Calculated properties

Compound	Symmetry	System	Method	Remark	Result	lab value
trigonal Ag$_{4}$Cu$_{5}$	P3m1	-	HSE06 hybrid DFT	-	near-Fermi-level density of states (DOS, window half-width ≈ 0.4 eV) 0.236 states/eV per atom	-
Au3CuIn	P21/c	(001) surface, 8.3 Å film	HSE06 hybrid DFT	doubtful: it includes the strain energy of another functional's geometry	surface energy σ 0.89 J/m²	-
orthorhombic GdYSc$_{2}$O$_{6}$	Pmn2$_{1}$	-	SCAN+rVV10	-	magnetic moment per atom 0.70 Bohr magnetons per atom	-
SrPtAuIn	R3m	neutral Pt vacancy, 32-atom cell	MS-PBEl	-	near-Fermi-level density of states (DOS, window half-width ≈ 0.4 eV) 0.414 states/eV per atom	-
monoclinic La$_{4}$YLuO$_{9}$	Cm	neutral $\mathrm{O_{i}}$ center, periodic cell with 30 atoms	HSE06 hybrid DFT	-	largest displacement magnitude among host-lattice atoms 1.090 Å	-
monoclinic lithium barium phosphate	-	$\mathrm{Si_{P}}$ center, 1 of 6 replaced	DD-RSH-CAM	-	computed gap between the highest occupied and lowest unoccupied levels 5.252 eV; net magnetic moment of the simulation cell (spin only) 1 Bohr magnetons; largest atomic spin magnetic moment 0.558 Bohr magnetons	-
orthorhombic barium tin oxide (BaSnO$_{3}$)	Imma	$\mathrm{Rb_{Ba}}$ center, 1 of 6 replaced	DFT (PBEsol)	-	substitution energy E$_{sub}$ 4.70 eV	-
orthorhombic Sr$_{2}$Au$_{4}$Ga$_{3}$Al	C222	$\mathrm{In_{Au}}$ center (site 3 of 3), 1 of 12 replaced	r2SCAN meta-GGA	-	lattice constant a 6.382 Å; lattice parameter b 6.378 Å; lattice parameter c 10.61 Å; mean distance between the dopant and its 5 nearest neighbours 2.783 Å; change in average atomic volume 1.495 %	-
Mg4Ta3TiN8	R-3m	neutral Ti-on-Mg antisite (site 1 of 2), 32-atom cell	MS1	-	near-Fermi-level density of states (DOS, window half-width ≈ 0.4 eV) 0.285 states/eV per atom	-
monoclinic Hf$_{3}$PtS$_{8}$	C2/m	$\mathrm{As_{S}}$ center (site 3 of 4), 1 of 24 replaced	r2SCAN meta-GGA	-	net magnetic moment of the simulation cell (spin only) 1 Bohr magnetons; largest atomic spin magnetic moment 0.312 Bohr magnetons	-
InCuFe2Se4	I-42m	neutral In interstitial, 32-atom cell	DFT (PBEsol)	-	near-Fermi-level density of states (DOS, window half-width ≈ 0.4 eV) 0.656 states/eV per atom; spin polarization near the Fermi level 2.09 %; net magnetic moment of the simulation cell (spin only) 0.165 Bohr magnetons; largest atomic spin magnetic moment 2.736 Bohr magnetons	-
MgGeP2	I-42d	Nb substituting for Ge, 1 in 8	GW (G0W0 from HSE06)	doubtful	computed maximum gap around the Fermi energy 0.969 eV	undoped MgGeP2 (sphalerite, F-43m): band gap 2.0 eV
Ag8Zn2Ga	C2/m	(110) surface, 7.8 Å film	HSEsol	doubtful: it includes the strain energy of another functional's geometry	surface energy σ 1.15 J/m²	-
tetragonal PdNiCu	I4mm	-	DFT (PBEsol)	-	volume per atom 12.2 Å³/atom	-
orthorhombic Ca$_{2}$Pt$_{2}$SiGe$_{5}$	Amm2	-	MACE-MPA-0 (machine-learned potential)	-	formation energy from the elements -0.58 eV per atom	-
SnGe3Si6	R3m	P substituting for Si (site 6 of 6), 1 in 42	HSE06 hybrid DFT	-	computed maximum gap around the Fermi energy 0.251 eV; computed gap between the highest occupied and lowest unoccupied levels 0.000 eV	-